Computed values

B2AsSb (#160), +2.4% equibiaxial strain in (0001) | HSE | calculated smallest direct gap: 1.663 eV
CaCdV2O7 (#5) | r²SCAN | bulk modulus: 87 GPa
Y4As3Sb (#65), using the Sc4As3Sb cell parameters | GGA-PBEsol | density of states within about 0.2 eV of the Fermi level: 0.135 states/eV per atom
In3Ga2Sb5 (#160) | PET-OMAD-S (machine-learned potential) (remark: without LO-TO splitting) | top optical phonon: 206 cm-1
ZrNi6Si4 (#187) | PET-OMat-S (machine-learned potential) | volume: 12.3 Å³/atom
InGa3AsSb3 (#160), (0001)-plane biaxial strain: -4.5%, cell clamped out of plane | GGA-PBEsol (remark: without LO-TO splitting) | top optical phonon: 266 cm-1
PbSiO4 (#113), using the SnSiO4 cell parameters | GW (G₀W₀@HSE06) | calculated band gap: 2.92 eV
Al5P2Sb3 (#160), using the Ga5P2Sb3 cell parameters | HSE | calculated smallest direct gap: 1.059 eV
Zr3Si (I4/mmm) | GGA-PBEsol | volume: 19.6 Å³/atom
Li2Al2Te3Se (#5) | GGA-PBEsol | mean electron mass: 0.36 m_e
Bi4SeTe5 (#166) | TASK | calculated band gap: 0.93 eV
SnGe (#53) | r²SCAN | lattice constant a: 4.315 Å | lattice constant b: 8.719 Å | lattice constant c: 6.101 Å | density: 5.536 g/cm³ | mean distance to the nearest neighbour: 2.570 Å | shortest distance from Sn to its first shell of neighbours: 2.654 Å
Ba3In2O6 (#139), +1% uniaxial deformation along [110] | r²SCAN (remark: without LO-TO splitting) | top optical phonon: 570 cm-1
disilicon dinitride oxide (#36), +1.6% equibiaxial strain in (100) | DD-r²SCANH | calculated band gap: 7.95 eV
CrCo2Zn (#225) | r²SCAN | volume: 11.3 Å³/atom
Hf2VSe4Te2 (#156) | r²SCAN+D3(BJ) | density of states within about 0.2 eV of the Fermi level: 0.298 states/eV per atom | spin polarisation near the Fermi level: 64.78 % | largest spin moment on one atom: 1.583 μB
SC16 gallium arsenide, +0.75% equibiaxial strain in (111) | PBEsol+D3(BJ) | energy relative to the unstrained cell: 1.018 meV/atom | mean in-plane stress, positive in tension: 1.098 GPa
Y2AgAuS4 (#6) | r²SCAN+D3(BJ) (remark: doubtful: the cell and its end members may not have kept one structure) | energy of mixing from YAgS2 and YAuS2 in the P2/m structure: 4.712 meV/atom
Mg2Co3Ga (#166), -2% equibiaxial strain in (0001) | r²SCAN+rVV10 | volume: 13.4 Å³/atom
YHf2N3 (#164) | r²SCAN | phonon-limited resistivity at 300 K: 15.3 μΩ cm
Ta4CoSi (#97) | GGA-PBEsol | density of states within about 0.4 eV of the Fermi level: 0.833 states/eV per atom
Ru2CoAl3 (#123) | HSE | volume: 12.5 Å³/atom
aluminum sulfide (#148) | r²SCAN | energy relative to the I41md structure: 20.75 meV/atom
Be2Ge2P3Sb (C2) | LAK (remark: doubtful: it includes the strain energy of another functional's geometry) | energy of formation: -0.18 eV/atom
HfIn3N4 (#221), +1.6% equibiaxial strain in (110) | GFN1-xTB (tight binding) | lowest optical phonon at the zone centre (negative if imaginary): -197.2 cm⁻¹
LaPdPb2Si (#107) | PET-MAD-S 1.6 (machine-learned potential) | bulk modulus: 75 GPa
TaNbWSi6 (#3) | GGA-PBEsol | elastic Debye temperature: 592.7 K
SrAl2 (#191) | GGA-PBEsol | lowest optical phonon at the zone centre (negative if imaginary): 156.4 cm⁻¹
K2NiF4-type barium orthostannate, +0.5% uniaxial deformation along [001] | mBEEF | energy relative to the unstrained cell: 0.125 meV/atom | uniaxial stress, positive in tension: 0.721 GPa
VS2IBr (P-1) | rVV10 | energy of formation: -0.82 eV/atom
Sc7GaN8 (I4/mmm) | HSEsol | calculated smallest direct gap: 1.053 eV
MgZr3 (#187) | PET-OMat-S (machine-learned potential) (remark: without LO-TO splitting) | top optical phonon: 232 cm-1